Simulation summary

Compound & Space group & Method & ΔH$_f$ [eV atom⁻¹] \\
\hline
zirconium tantalum carbide (ZrTa$_4$C$_5$) & I4/mmm & PET-OMAD-S (machine-learned potential) & -0.75 \\
hafnium gallium silicide (Hf$_4$GaSi) & I422 & PET-MAD-S 1.6 (machine-learned potential) & -0.63 \\
Ca$_2$Mg$_{10}$AlIn$_2$Ga & C2 & r2SCAN & -0.16 \\
Zr$_2$NiAsP & P6$_3$/mmc & r2SCAN & -1.31 \\
Mg2Zn4SSe5 & P3m1 & SevenNet-l3i5 (machine-learned potential) & -0.89 \\
InAl$_4$N$_2$P$_3$ & R3m & SevenNet-l3i5 (machine-learned potential) & -0.51 \\
titanium manganese iridium germanide (TiMnIrGe) & F$\bar{4}$3m & PET-OMat-S (machine-learned potential) & -0.56 \\
yttrium tungsten arsenide (YWAs$_3$) & P2$_1$/m & MS-B86bl & -0.15 \\